Relaxed structures from a DFT study of an O vacancy near the interface of Al2SiO5 on GaN(0001)

They can include metastable forms and reference structures, such as a clean host or a free molecule. Learned potentials proposed many of the starting structures, and made any amorphous part.

A periodic cell (Al60Ga150H8N150O151Si30, charge +1, net moment 1 μB), relaxed in HSE06:
549
Lattice="11.037 11.47 0 -11.92 11.47 0 0.5053 -0.5656 23.5528" pbc="T T T"
N -8.322 12.376 0.018
N 3.154 12.388 0.015
N 0.495 1.64 0.05
N 2.713 3.951 0.082
N -3.369 5.514 0.112
N -1.176 7.813 0.081
N 7.226 8.585 0.081
N -10.475 10.12 0.052
N 0.991 10.123 0.06
N -2.106 10.836 0.067
N 9.388 10.852 0.095
N 0.019 13.123 0.069
N 2.261 15.389 0.052
N -3.847 17.005 0.075
N -1.649 19.315 0.07
Ga -6.512 12.937 0.44
Ga 3.622 7.523 0.542
Ga -5.593 9.8 0.542
Ga -3.478 12.144 0.48
Ga 8.032 12.16 0.541
Ga 4.956 12.945 0.474
Ga 4.062 15.959 0.547
Ga 3.201 18.966 0.542
Ga 1.435 5.29 0.624
Ga -1.582 5.982 0.63
Ga -4.767 6.789 0.621
Ga 5.837 9.81 0.587
Ga -8.654 10.545 0.607
Ga 2.807 10.548 0.611
Ga -4.343 15.189 0.559
Ga 7.171 15.184 0.587
Ga -7.393 15.964 0.563
Ga 0.976 16.744 0.606
Ga -2.053 17.473 0.613
Ga -5.237 18.271 0.634
Ga -0.732 2.983 0.688
Ga 0.593 8.317 0.674
Ga -2.556 9.038 0.693
Ga -11.8 11.366 0.724
Ga -0.347 11.364 0.716
Ga 1.792 13.645 0.675
Ga -9.654 13.651 0.685
Ga -1.222 14.458 0.678
Ga 0.133 19.79 0.669
Ga -2.989 20.538 0.741
N -6.512 12.902 2.447
N -3.875 3.721 2.536
N 3.615 7.554 2.543
N -5.619 9.862 2.515
N 5.844 9.873 2.545
N -3.451 12.138 2.469
N 8.034 12.143 2.508
N 4.961 12.911 2.457
N -4.318 15.199 2.522
N 4.076 15.943 2.529
N -7.4 15.954 2.543
N 3.181 19.014 2.531
N -0.767 2.969 2.621
N 1.434 5.284 2.581
N -1.638 6.021 2.586
N -4.748 6.792 2.584
N 0.565 8.324 2.606
N -2.533 9.08 2.621
N -8.713 10.606 2.56
N 2.756 10.612 2.568
N -11.818 11.37 2.642
N -0.351 11.367 2.636
N 1.851 13.648 2.605
N -9.617 13.651 2.613
N -1.227 14.439 2.612
N 0.989 16.749 2.563
N -2.094 17.501 2.572
N -5.198 18.268 2.591
N 0.118 19.795 2.599
N -2.975 20.562 2.654
Ga -2.553 2.454 3.19
Ga 2.76 3.989 3.19
Ga -0.321 4.76 3.237
Ga -3.422 5.516 3.189
Ga -6.524 6.268 3.158
Ga 4.944 6.276 3.17
Ga 1.885 7.052 3.242
Ga -1.204 7.808 3.236
Ga -4.316 8.577 3.203
Ga 7.154 8.582 3.214
Ga -7.385 9.326 3.167
Ga 4.075 9.33 3.188
Ga -10.469 10.107 3.241
Ga 0.999 10.108 3.244
Ga -2.133 10.877 3.218
Ga 9.359 10.885 3.241
Ga -5.204 11.642 3.158
Ga 6.273 11.65 3.177
Ga -8.259 12.388 3.188
Ga 3.206 12.39 3.192
Ga -3.011 13.918 3.17
Ga -6.083 14.681 3.155
Ga 5.394 14.686 3.166
Ga 2.313 15.453 3.18
Ga -0.775 16.23 3.213
Ga -3.874 16.984 3.187
Ga 1.445 18.518 3.221
Ga -1.648 19.277 3.239
Ga 0.547 1.687 3.266
Ga 0.09 13.155 3.252
N -2.547 2.459 5.144
N -3.422 5.519 5.148
N -6.526 6.282 5.121
N 4.945 6.286 5.133
N -7.399 9.349 5.135
N -5.196 11.648 5.125
N 6.28 11.651 5.138
N -2.996 13.923 5.131
N -6.084 14.693 5.121
N 5.397 14.694 5.123
N 2.304 15.454 5.143
N -3.872 16.989 5.145
N 0.544 1.691 5.21
N 2.746 3.987 5.154
N -0.331 4.758 5.182
N 1.867 7.06 5.189
N -1.211 7.827 5.186
N -4.315 8.59 5.159
N 7.156 8.592 5.166
N 4.07 9.349 5.152
N -10.487 10.121 5.189
N 0.986 10.118 5.194
N -2.115 10.884 5.171
N 9.368 10.889 5.184
N -8.28 12.399 5.152
N 3.194 12.398 5.154
N 0.097 13.159 5.199
N -0.777 16.226 5.16
N 1.429 18.529 5.168
N -1.654 19.297 5.184
Ga 0.096 -0.093 5.84
Ga 2.319 2.206 5.81
Ga -0.786 2.975 5.802
Ga -3.874 3.734 5.769
Ga 4.514 4.505 5.768
Ga 1.438 5.27 5.805
Ga -1.658 6.039 5.792
Ga -4.764 6.796 5.761
Ga 6.706 6.796 5.766
Ga -7.83 7.565 5.776
Ga 3.642 7.564 5.8
Ga 0.553 8.339 5.837
Ga -2.551 9.097 5.806
Ga 8.923 9.099 5.802
Ga -5.642 9.865 5.783
Ga 5.828 9.866 5.793
Ga -8.716 10.617 5.813
Ga 2.753 10.617 5.822
Ga -0.35 11.375 5.833
Ga -3.437 12.153 5.797
Ga 8.043 12.158 5.804
Ga -6.52 12.919 5.779
Ga 4.953 12.921 5.781
Ga 1.87 13.674 5.803
Ga -1.236 14.441 5.783
Ga -4.32 15.199 5.763
Ga 4.072 15.976 5.759
Ga 0.992 16.739 5.779
Ga -2.104 17.505 5.775
Ga 0.116 19.81 5.817
N -3.874 3.736 7.724
N 4.503 4.514 7.725
N -1.65 6.051 7.741
N -4.768 6.803 7.714
N 6.7 6.802 7.718
N -7.831 7.573 7.724
N 3.638 7.569 7.748
N -5.645 9.879 7.741
N 5.821 9.877 7.749
N -6.531 12.931 7.733
N 4.942 12.934 7.729
N -1.231 14.447 7.74
N -4.317 15.203 7.722
N 4.064 15.984 7.713
N 0.989 16.752 7.727
N -2.094 17.516 7.72
N 0.078 -0.089 7.807
N 2.304 2.208 7.782
N -0.786 2.982 7.756
N 1.435 5.284 7.755
N 0.559 8.363 7.798
N -2.545 9.105 7.767
N 8.924 9.106 7.757
N -8.731 10.622 7.784
N 2.739 10.62 7.792
N -0.357 11.377 7.804
N -3.423 12.16 7.755
N 8.053 12.166 7.755
N 1.858 13.675 7.778
N 0.121 19.837 7.771
Ga -3.43 5.536 8.318
Ga -0.775 16.233 8.339
Ga -3.875 17.008 8.301
Ga 0.522 1.701 8.399
Ga -2.548 2.478 8.395
Ga 2.751 4.009 8.387
Ga -0.329 4.768 8.365
Ga -6.53 6.29 8.373
Ga 4.94 6.288 8.396
Ga 1.883 7.07 8.402
Ga -1.21 7.836 8.398
Ga -4.323 8.586 8.362
Ga 7.148 8.585 8.358
Ga -7.399 9.336 8.409
Ga 4.065 9.333 8.426
Ga -2.129 10.879 8.444
Ga 9.338 10.878 8.446
Ga -5.197 11.669 8.365
Ga 6.277 11.672 8.355
Ga -8.277 12.402 8.404
Ga 3.2 12.397 8.401
Ga 0.074 13.169 8.39
Ga -2.989 13.944 8.388
Ga -6.096 14.723 8.355
Ga 5.385 14.722 8.352
Ga 2.308 15.482 8.358
Ga 1.448 18.54 8.358
Ga -1.651 19.305 8.354
Ga -10.495 10.147 8.462
Ga 0.981 10.141 8.483
N -3.414 5.548 10.248
N -3.855 17.027 10.229
N -0.317 4.771 10.319
N -6.537 6.274 10.33
N 1.885 7.078 10.342
N -4.337 8.578 10.3
N 7.132 8.579 10.297
N -5.197 11.707 10.303
N 6.272 11.707 10.282
N -6.104 14.75 10.304
N 5.374 14.742 10.299
N 2.29 15.49 10.325
N -0.764 16.233 10.293
N 1.452 18.546 10.291
N -1.619 19.303 10.295
N 0.498 1.701 10.368
N -2.538 2.503 10.364
N 2.733 4.014 10.357
N 4.932 6.274 10.358
N -1.183 7.834 10.353
N -7.394 9.317 10.364
N 4.062 9.312 10.381
N -2.157 10.886 10.434
N 9.283 10.878 10.439
N -8.278 12.406 10.379
N 3.198 12.401 10.377
N 0.053 13.172 10.371
N -2.977 13.966 10.364
N -10.516 10.19 10.486
N 0.967 10.181 10.512
Ga 1.842 13.692 10.844
Ga -2.098 17.527 10.828
Ga 2.281 2.216 10.888
Ga -3.892 3.799 10.891
Ga -1.661 6.048 10.863
Ga -4.763 6.789 10.887
Ga 6.713 6.79 10.885
Ga -5.627 9.892 10.923
Ga 5.839 9.894 10.892
Ga 4.97 12.95 10.931
Ga -6.51 12.957 10.933
Ga -4.326 15.28 10.859
Ga 0.984 16.789 10.905
Ga 0.137 19.807 10.914
Ga -0.781 3.019 10.978
Ga 4.495 4.52 11.018
Ga 1.431 5.316 10.954
Ga 0.578 8.335 11
Ga -2.588 9.047 11.034
Ga 8.894 9.028 11.009
Ga -3.468 12.19 11.02
Ga 7.974 12.217 11.028
Ga -1.222 14.493 10.978
Ga 4.055 15.992 10.976
Ga -7.835 7.539 11.065
Ga 3.635 7.537 11.118
Ga -8.67 10.605 11.064
Ga 2.807 10.607 11.093
Ga -0.429 11.426 11.086
Ga 11.017 11.426 11.068
H -2.552 8.834 12.548
H -2.955 20.076 12.484
O -5.299 10.296 12.637
O 5.941 10.337 12.614
O -3.963 3.863 12.739
O -1.705 5.68 12.712
O -4.65 6.437 12.681
O 1.798 13.599 12.714
O -4.341 15.32 12.714
O -2.137 17.177 12.672
O -5.065 17.908 12.676
O 0.522 19.674 12.745
O 2.229 2.111 12.756
O 0.98 8.227 12.833
O -8.166 10.431 12.826
O -6.428 13.314 12.799
O 5.004 13.299 12.795
O 3.719 15.641 12.841
O 0.712 16.986 12.786
O 3.109 18.578 12.842
O -0.467 0.441 12.924
O -0.363 3.186 12.879
O 4.165 4.182 12.887
O 1.181 5.503 12.851
O 3.556 7.112 12.902
O 3.22 10.48 12.883
O -3.5 12.564 12.926
O 7.816 12.646 12.91
O -0.793 14.662 12.913
O -0.782 11.888 13.018
Al -4.776 13.751 13.425
Al -0.785 16.359 13.449
Al 0.602 1.8 13.517
Al -0.33 4.858 13.46
Al -3.305 5.451 13.517
Al 0.226 13.321 13.541
Al 3.433 13.768 13.498
Al -3.718 16.931 13.504
Al -8.035 13.76 13.575
Al 6.59 13.82 13.561
Al 1.631 18.255 13.67
Al 2.124 6.717 13.793
O 8.141 10.168 13.963
Al -2.353 11.695 14.034
Al 8.996 11.774 13.955
Si 6.462 10.132 14.083
Si 0.074 20.365 14.15
Si -4.99 10.079 14.166
Al -5.157 7.049 14.281
Al 6.365 7.078 14.277
Si 0.5 8.826 14.268
O -3.307 10.169 14.292
O -10.23 10.324 14.313
Si -8.666 10.835 14.277
Si 4.277 4.806 14.411
Si 2.839 10.788 14.383
Si 3.74 16.268 14.355
O -1.459 20.384 14.424
O -1.052 8.846 14.451
O -3.388 7.024 14.643
O 1.302 10.222 14.552
O -8.4 12.377 14.584
O 2.975 12.397 14.597
O -3.782 18.527 14.621
O -5.518 8.657 14.681
O 6.016 8.695 14.654
O 5.565 5.63 14.817
Al 8.802 8.688 14.811
O -3.063 15.962 14.839
O 4.998 17.105 14.815
O -2.774 4.452 14.88
O 2.387 17.029 14.946
Al -2.665 8.601 15.02
O 2.962 5.557 15.073
O 6.051 11.256 15.138
O -4.704 13.828 15.105
O -7.823 14.762 15.102
O 3.423 14.762 15.05
O 0.711 19.126 15.064
O 0.728 1.666 15.193
O -0.279 5.197 15.236
O 1.089 7.539 15.15
O -5.498 11.198 15.181
O 0.623 13.269 15.246
O 6.226 14.167 15.205
O -0.644 16.788 15.221
O 9.032 12.415 15.528
O -1.831 12.273 15.648
O -8.038 10.258 15.725
O 3.59 10.267 15.787
Si -1.704 4.714 15.976
Si -2.053 16.276 15.982
Al 2.557 13.408 16.116
Al 0.041 11.967 16.334
O 8.63 9.365 16.359
Al -0.347 18.328 16.419
Al 0.063 6.686 16.515
Al -6.605 11.26 16.457
Al 1.068 0.758 16.56
Al 5.175 11.087 16.621
Si -5.231 13.873 16.578
O -2.8 8.971 16.663
O -0.105 10.287 16.671
O 4.469 12.82 16.696
Al -8.367 13.936 16.728
Si 5.678 13.936 16.678
O -1.62 14.87 16.742
Al 2.188 16.608 16.708
O -1.357 3.332 16.787
O -10.712 10.506 16.837
O -6.665 13.051 16.792
O 1.882 3.467 16.859
Al 2.849 5.074 16.93
O -1.768 6.052 16.917
O -2.187 17.611 16.906
O 1.625 14.923 17.046
O 1.821 12.041 17.068
Al 8.775 13.048 17.084
Al -2.387 13.156 17.137
O -9.188 12.388 17.211
O -5.262 15.326 17.215
Al -8.889 10.548 17.32
O 1.483 6.093 17.389
Al 2.729 10.569 17.372
O 1.033 17.748 17.357
O -0.838 19.654 17.418
O -4.157 12.972 17.488
O 6.967 13.232 17.546
O 5.089 15.161 17.528
Al 0.314 3.167 17.553
O 3.447 17.556 17.575
O 4.049 3.926 17.723
O -4.737 6.551 17.745
O 3.875 6.664 17.669
O 6.721 6.758 17.745
O -0.275 7.896 17.74
O 6.53 10.187 17.746
Al -0.017 14.599 17.688
Si 8.152 9.778 17.787
O -0.013 1.383 17.879
O 1.934 9.085 17.925
Si 0.234 9.376 17.928
O -0.647 12.839 17.895
O -7.262 10.669 18.039
Si -0.067 20.878 18.003
Si -3.261 9.474 18.099
O -4.84 9.802 18.069
O 4.221 10.778 18.221
O 8.855 11.309 18.215
Al -3.462 18.228 18.208
O 1.57 20.478 18.189
Al -3.013 6.564 18.253
Si -6.18 6.496 18.394
Al 2.322 7.343 18.374
Si 5.311 6.91 18.509
O -2.536 10.933 18.497
Al 2.199 18.772 18.469
Al -6.322 15.577 18.576
O 8.448 8.493 18.738
O -6.902 7.948 18.872
O -0.076 4.034 19
O -2.969 8.154 19.034
Al -6.234 9.63 19.016
O -0.502 15.559 19.039
O -2.225 2.388 19.072
O -2.689 14.05 19.064
O -2.603 5.093 19.175
Al 5.467 10.053 19.222
O -0.022 10.239 19.245
Al 10.309 11.73 19.178
Al 4.504 15.164 19.209
O -2.981 16.791 19.212
O -0.706 21.735 19.172
O 5.007 8.319 19.256
Al -1.132 11.54 19.292
Al -4.308 13.237 19.399
Al 7.136 13.167 19.433
Si -1.611 3.913 19.504
O 5.354 5.601 19.533
Si -2.062 15.532 19.526
O -5.675 14.318 19.617
O 4.843 16.889 19.622
O 5.715 14.072 19.917
O 2.073 7.006 20.004
O 6.702 11.545 20.041
O 1.625 18.388 20.015
O -4.724 11.719 20.165
O -6.102 9.832 20.835
O -0.73 0.896 20.905
O -1.204 12.392 20.912
O -1.226 3.663 21.133
O 5.343 10.023 21.088
O -1.721 15.195 21.15
O 1.495 2.541 21.311
O 2.35 4.723 21.281
O -5.191 7.411 21.285
O -3.457 9.716 21.307
O -10.098 11.059 21.299
O 7.482 13.587 21.287
O -4.073 13.747 21.256
O 1.042 14.045 21.311
O -2.562 18.788 21.307
O -2.067 7.146 21.358
O 6.311 7.515 21.381
O -8.546 8.948 21.4
O 2.913 9.045 21.373
O 8.04 9.806 21.379
Si -4.726 10.68 21.373
O 1.329 11.101 21.362
O -7.248 14.159 21.394
O 4.335 15.122 21.423
O 1.78 16.253 21.358
O -4.433 4.62 21.495
Al -5.848 5.725 21.507
Al 5.617 5.901 21.51
O 0.377 6.02 21.484
Si 2.365 6.363 21.458
O 4.009 6.696 21.499
O 0.214 8.634 21.485
Si 6.767 10.752 21.508
Si -5.61 14.479 21.465
O -5.227 16.034 21.493
O -0.234 17.497 21.457
Si 1.964 17.869 21.495
O 3.596 18.114 21.542
O -0.213 20.114 21.459
Al 0.526 4.194 21.571
Al -3.562 7.996 21.589
Al -6.85 8.365 21.646
Al 4.585 8.443 21.556
Al -2.394 13.599 21.648
Si 6.044 14.585 21.553
Al 0.017 15.718 21.587
Al 0.911 0.959 21.738
Al -1.875 2.085 21.692
Al 7.899 8.107 21.746
Al 2.642 14.809 21.732
Al 3.105 3.221 21.784
Si -9.944 9.555 21.835
Si 1.506 9.582 21.838
Al 0.433 12.484 21.762
Si -0.584 7.275 21.881
Si -1.078 18.793 21.862
H -2.957 4.968 22.645
H -1.594 10.189 22.604
H 9.886 10.209 22.631
H 3.572 11.748 22.554
H -7.893 11.803 22.554
H -3.409 16.456 22.609
N -4.758 11.058 23.18
N 6.756 11.118 23.264
N 5.917 14.142 23.345
N 2.312 6.512 23.375
N -5.568 14.144 23.379
N 1.859 17.992 23.386
N -1.964 1.901 23.529
N 0.226 4.141 23.502
N 5.459 5.71 23.539
N -3.739 7.978 23.546
N -6.835 8.721 23.525
N 4.619 8.737 23.515
N -2.443 13.372 23.489
N -0.249 15.623 23.515
N 5.049 17.149 23.535
